crystal & case & theory & remark & shortest bond length between an O atom of the adsorbate and an Zn atom of the surface [angstrom] & length of the shortest O-H···S H-bond, measured from the adsorbate H atom to the acceptor [angstrom] & largest change in O–H bond distance upon adsorption [angstrom] \\
\hline
OH adsorbed on bare zinc-blende ZnS(110) & coverage 0.82 per nm², intact & r2SCAN+rVV10 & the gap nearly closes, so it's sensitive to the cell and method & 2.00 & 2.36 & -0.003 \\